Q: What does MACE-MPA-0 (machine-learned potential) give for the (110) surface of Fe8Ga (I4/mmm, no. 139) (17.9 Å thick film)?
A: The surface energy is 2.5 J/m2.

Q: What does DFT-r2SCAN give for the (001) surface of Ag2Al (C2/c, no. 15) (11.5 Å thick film)?
A: The surface energy is 0.9 J/m2.

Task: estimate the DFT-PBEsol result for the (001) surface of SnN2 (Pa-3, no. 205) (5.1 Å thick film).
Answer: surface energy 1.5 J/m2

Q: What does DFT (LDA) give for the (010) surface of LiC2HO2 (P-1, no. 2) (14.1 Å thick film) (remark: doubtful: it includes the strain energy of another functional's geometry)?
A: The surface energy is 0.4 J/m2.

Q: What does vdW-DF2 give for the (100) surface of BaWFeP2 (I-4m2) (3.8 Å film)?
A: The surface energy is 1.0 J/m2.

Task: estimate the r2SCAN+D3(BJ) result for the (100) surface of Ag2GeS2Se (Cmc21) (17.7 Å film).
Answer: surface energy 0.3 J/m2

Task: estimate the DFT-PBEsol result for the (100) surface of MgAgZn2 (I-4m2) (8.2 Å film).
Answer: surface energy 1.0 J/m2

Task: estimate the HSE03 result for the (101) surface of Ir8Pt (I4/mmm, no. 139) (13.9 Å thick film) (remark: doubtful: it includes the strain energy of another functional's geometry).
Answer: surface energy 3.1 J/m2

Q: What does DFT-r2SCAN give for the (010) surface of ScTi2N3 (Immm, no. 71) (4.3 Å thick film)?
A: The surface energy is 1.5 J/m2.

Q: What does DFT-HSE06 give for the (010) surface of BaAsF (C2/m, no. 12) (8.9 Å thick film) (remark: doubtful: it includes the strain energy of another functional's geometry)?
A: The surface energy is 0.3 J/m2.

Q: What does DFT (LDA) give for the (010) surface of V2Ti2O7 (P-1, no. 2) (5.0 Å thick film) (remark: doubtful: it includes the strain energy of another functional's geometry)?
A: The surface energy is 1.1 J/m2.

Q: What does PET-OMat-S (machine-learned potential) give for the (0001) surface of Cu2Sn3 (P63/mmc, no. 194) (12.6 Å thick film)?
A: The surface energy is 0.6 J/m2.

Q: What does DFT-PBEsol give for the (311) surface of Cu3Au-type VPt3 (4.7 Å thick film)?
A: The surface energy is 2.2 J/m2.

Task: estimate the DFT-r2SCAN result for the (100) surface of Pt2Cu (Cmcm) (7.5 Å film).
Answer: surface energy 2.0 J/m2

Q: What does PET-MAD-S 1.6 (machine-learned potential) give for the (100) surface of Pd4BiAs3 (Imm2, no. 44) (9.7 Å thick film)?
A: The surface energy is 0.7 J/m2.

Task: estimate the DFT-r2SCAN result for the (100) surface of SrAuZnSi2 (I-4m2, no. 119) (4.3 Å thick film).
Answer: surface energy 0.9 J/m2

Q: What does DFT-r2SCAN give for the (11-20) surface of AuCu3Sn2Bi2 (P3m1) (4.3 Å film)?
A: The surface energy is 0.6 J/m2.

Task: estimate the DFT (LDA) result for the (110) surface of Hf4Ru5Sn (P4/mmm, no. 123) (9.1 Å thick film) (remark: doubtful: it includes the strain energy of another functional's geometry).
Answer: surface energy 2.5 J/m2

Q: What does DFT-r2SCAN give for the (100) surface of LaPd2Sb2 (P4/nmm, no. 129) (9.3 Å thick film)?
A: The surface energy is 0.8 J/m2.

Q: What does DFT (LDA) give for the (11-20) surface of K2CuIrH6 (P-3m1, no. 164) (8.4 Å thick film)?
A: The surface energy is 0.4 J/m2.

Q: What does DFT-HSE06 give for the (100) surface of In4AlP5 (I-4m2) (4.1 Å film)?
A: The surface energy is 0.6 J/m2.

Task: estimate the DFT-r2SCAN result for the (010) surface of YPd6Zn5 (Cmmm) (12.3 Å film).
Answer: surface energy 1.5 J/m2

Task: estimate the EAM (force field) result for the (100) surface of Pt2AuAg8 (C2/m) (14.0 Å film).
Answer: surface energy 2.0 J/m2

Task: estimate the r2SCAN+SOC result for the (11-20) surface of HfTiV2N4 (R3m) (6.0 Å film) (remark: doubtful: it includes the strain energy of another functional's geometry).
Answer: surface energy 2.4 J/m2